Simulation summary

[MACE-MPA-0 (machine-learned potential)] HfMo₃C₂N₂ in P-3m1: volume = 10.9 Å3/atom
[TASK] LiNbO3-type zinc metatitanate in R3c, +0.8% uniaxial strain along [1-100]: computed direct gap Eg,dir = 3.704 eV; vs lab value: unstrained ZnTiO3 (R-3): band gap = 3.06 eV
[r2SCAN] LiBa₄AgC₂O₁₀ in I-42m: lowest zone-centre optic mode frequency (negative when imaginary) = 40.99 1/cm, average electronic part of the relative permittivity = 3.645, n∞ (orientational average) = 1.909, extraordinary minus ordinary refractive index = -0.099
[HSE06] CdMg₂S₂Se in R3m: computed VBM–CBM gap = 2.56 eV
[r2SCAN] W3Ti in Ama2, on the lattice of W3Mo (remark: doubtful): density of electronic states g(E) within roughly 0.2 eV on either side of the Fermi level = 0.871 states/eV per atom
[HSE06] WMoPt₂ in P4/mmm (remark: without LO-TO splitting): maximum zone-center phonon frequency (no LO-TO splitting) = 227 1/cm
[HSE06] ScAu₄ in I4/m, +2.4% uniaxial strain along [110], other dimensions held (remark: without LO-TO splitting): maximum zone-center phonon frequency (no LO-TO splitting) = 211 1/cm
[PBEsol] Al₂Ga₃N₅ in Imm2 (remark: without LO-TO splitting): maximum zone-center phonon frequency (no LO-TO splitting) = 743 1/cm